FNO adsorbate on the clean (111) surface of copper, coverage 1.14 per nm², reacted: split into F (on Cu) and NO (on Cu), 1 F-N bond opened; r2SCAN+rVV10; shortest bond from adsorbate F to surface Cu 2.05 Å; shortest bond from adsorbate N to surface Cu 1.96 Å